4H-SiC, defect pair of an interstitial H atom and a P atom occupying a C lattice site (H_{i}–P_{C}), at the k site of the C sublattice, magnetization 0 μB (charge state +2) and 1 μB (charge state +1), metastable geometry in charge state +1 | r2SCAN (remark: one charge is never the lowest (negative U); it has rearranged away from the named sites; the pair isn't bound at some charges; such values missed their lab check) | Franck–Condon shift dFC in charge state +2, from the geometry of charge state +1: 0.34 eV | Huang–Rhys factor in charge state +2, starting from the geometry of charge state +1: 5.9 | effective phonon energy ħΩ in charge state +2, along the +2/+1 configuration coordinate: 49 meV | effective phonon energy ħΩ in charge state +1, along the +2/+1 configuration coordinate: 51 meV | emission linewidth at 0 K for hole capture by the +1 charge state: 0.31 eV
monoclinic HfO2 in P21/c, Mg on Hf's site next to a vacancy of O, on the O site with 3 Hf neighbours at a mean 2.08 Å, net spin 0 μB at charge +2 and 1 μB at charge +1 | HSE06 (remark: one charge is never the lowest (negative U); such values missed their lab check) | Franck–Condon shift dFC in charge state +1, from the geometry of charge state +2: 3.98 eV
alpha-Al2O3 in R-3c, Ta on Al's site, net spin 0 μB at charge +2 and 1 μB at charge +1 | HISS (remark: such values missed their lab check) | Franck–Condon shift dFC in charge state +2, from the geometry of charge state +1: 1.28 eV | Huang–Rhys factor in charge state +2, starting from the geometry of charge state +1: 16 | effective phonon energy ħΩ in charge state +2, along the +2/+1 configuration coordinate: 74 meV | Franck–Condon shift dFC in charge state +1, from the geometry of charge state +2: 1.30 eV | Huang–Rhys factor in charge state +1, starting from the geometry of charge state +2: 16 | effective phonon energy ħΩ in charge state +1, along the +2/+1 configuration coordinate: 73 meV